Calculated properties

compound	space group	case	theory	net spin magnetisation per cell [μB]	max. atomic spin moment m_s [μB]
K5CoSeO2	P4/mmm	antimony dopant on a selenium site (Sb_{Se}), 1 in every 4 substituted	HSE06 hybrid DFT	9	1.876